Simulation summary

DD-r2SCAN gives As_Al in 2H-AlN (net spin 1 μB at charge -3 and 0 μB at charge -4) (remark: one charge is never the lowest (negative U); an unsure charge correction; such values missed their lab check) an optical ionization energy (vertical) for electron detrapping from charge -4 of 1.46 eV and an E_em^vert (h⁺ capture, initial q = -4) of 5.18 eV. HSE06 hybrid DFT predicts that an Au_Si-S_Si pair in c-Si (net spin 1 μB at charge 0 and 0 μB at charge -1) (remark: such energies were too low in their lab check) has an optical ionization energy (vertical) for electron detrapping from charge -1 of 0.31 eV, an E_em^vert (h⁺ capture, initial q = -1) of 0.83 eV and a vertical excitation energy from the VBM to the defect level, initial charge state 0 of 1.11 eV. HISS predicts that a Hf_Al-H_i pair in corundum (Al2O3) (net spin 1 μB at charge -1 and 0 μB at charge -2, in a metastable form at charge -1) (remark: such values missed their lab check) has an optical ionization energy (vertical) for electron detrapping from charge -2 of 3.59 eV and an E_em^vert (h⁺ capture, initial q = -2) of 5.85 eV. HISS gives Zn on Ti's site in anatase TiO2 (space group I41/amd) (net spin 1 μB at charge +1 and 0 μB at charge 0) (remark: the same atoms are lower as another defect; the host also self-traps holes; such values missed their lab check) a vertical excitation energy from the VBM to the defect level, initial charge state +1 of 3.21 eV.